At the DFT-r2SCAN level, tetragonal WMo2Cr intermetallic (P4/mmm) shows a principal EFG component Vzz at the W site of 2.57 ×10²¹ V/m², a ηQ(W) of 0.00, a principal EFG component Vzz at the Mo site of 0.30 ×10²¹ V/m², a ηQ(Mo) of 0.00, a magnitude of the Mo quadrupole coupling constant of 0.159 MHz and a highest-frequency Mo NQR line of 0.048 MHz.

At the DFT-r2SCAN level, triclinic K4Nb2Si8O23 (P-1) shows a principal EFG component Vzz at the Nb site of -5.25 ×10²¹ V/m², a ηQ(Nb) of 0.04, a magnitude of the Nb quadrupole coupling constant of 40.6 MHz and a highest-frequency Nb NQR line of 6.77 MHz.